compound, symmetry, case, theory, remark, cell spin magnetic moment [μB], max. atomic spin moment ms [μB]
orthorhombic Ba2CoO4, "Pnma, no. 62", "neutral oxygen interstitial (O(i)), 28-site supercell", PBEsol, not the ground state, 18, 2.740
4H-ZnS, P63mc, "In substituting for Zn (site 2 of 2), 6.25% In", r²SCAN+D3(BJ), "doubtful: the moment doesn't fit the electron count, so bands are partly filled on this k-mesh", 0.688, 0.128
monoclinic GeSSe, "C2, no. 5", "gallium substitutional on germanium (GaGe), 1-in-12 replacement", PW91, "doubtful: the moment doesn't fit the electron count, so bands are partly filled on this k-mesh", 0.666, 0.133
tetragonal Ba2ZrHfO6, "P4/mmm, no. 123", "chlorine substitutional on oxygen (ClO) (next to 1 Hf and 1 Zr), x_Cl = 16.7%", PBEsol, doubtful, 0.128, 0.021
tetragonal MnS, "I-4m2, no. 119", "neutral sulfur interstitial (S(i)), 32-site supercell", r²SCAN, -, 0.000, 4.188
As4P3Br3, -, "neutral P vacancy (site 2 of 3) in a sheet, 30-atom cell", PBE, -, 1, 0.123
GaAl5N6, Cm, "Sn substituting for Al (site 5 of 5), 6.67% Sn", vdW-DF-C09, -, 0.926, 0.210
monoclinic ordered Sc0.6Al0.4N, "C2/m, no. 12", "neutral scandium vacancy (VSc) (site 2 of 2), 30-site supercell", LDA, "doubtful: the moment doesn't fit the electron count, so bands are partly filled on this k-mesh", 1.145, 0.343
CaZn5O6, P3m1, "neutral Zn vacancy (site 3 of 5), 36-atom cell", r²SCAN+D3(BJ)-ATM, "doubtful: the moment doesn't fit the electron count, so bands are partly filled on this k-mesh", 1.75, 0.356
beta-Sn3N4, "P6_3/m, no. 176", "carbon substitutional on nitrogen (CN) (site 1 of 2), x_C = 6.25%", LDA, -, 0.955, 0.582
InGa3Te2Se2, P3m1, "P substituting for Te (next to 3 Ga), 1 in 8", PBE+D3(BJ), doubtful, 0.280, 0.017
rhombohedral Cd2TiSnO6, "R3, no. 146", "neutral titanium vacancy (VTi), 40-site supercell", r²SCAN, -, 4, 0.605
rhombohedral LiAgCl2, "R-3m, no. 166", "neutral silver vacancy (VAg), 28-site supercell", PW91, doubtful, 0.002, 0.000
rutile TiO2, P42/mnm, "neutral O vacancy, 24-atom cell", PBEsol, "doubtful: the run may have ended in a false, metastable or unconverged electronic or spin state", 0.009, 0.004
orthorhombic BaSrHf2O6, "Cmmm, no. 65", "nitrogen substitutional on oxygen (NO) (site 2 of 3), x_N = 8.33%", PBE, -, 1, 0.588
monoclinic Si2GeO6, "C2, no. 5", "aluminum substitutional on germanium (AlGe), 1-in-4 replacement", PBE+D3, -, 0.999, 0.152
In2Ga4SeS5, -, "cadmium substitutional on gallium (CdGa) (site 1 of 4) in a sheet, 1-in-12 replacement", PBEsol, -, 1, 0.233
tetragonal ordered Hf0.25Zr0.75O2, "P-42m, no. 111", "yttrium substitutional on zirconium (YZr) (4-fold site), x_Y = 16.7%", PBEsol, -, 0.976, 0.062
tetragonal CaCrF4, "I4/mcm, no. 140", "neutral fluorine vacancy (VF), 24-site supercell", r²SCAN, -, 17, 4.172
trigonal Cu4In3GaO8, "P-3m1, no. 164", "neutral indium vacancy (VIn) (site 2 of 2), 48-site supercell", WC, -, 3, 0.272
trigonal GeSi2, "P3m1, no. 156", "phosphorus substitutional on silicon (PSi) (site 7 of 8), x_P = 12.5%", r²SCAN, doubtful, 0.139, 0.021
tetragonal Na3NO3, "I4cm, no. 108", "fluorine substitutional on oxygen (FO) (2-fold site), x_F = 8.33%", r²SCAN+D3(BJ), -, 1, 0.555
orthorhombic Y2Sc3N5, "Immm, no. 71", "silicon substitutional on nitrogen (SiN) (next to 4 Sc and 2 Y), 1-in-15 replacement", r²SCAN, -, 1.042, 0.207
WMoO6, P4mm, "Nb substituting for Mo, 1 in 4", PBE+U, doubtful, 0.033, 0.003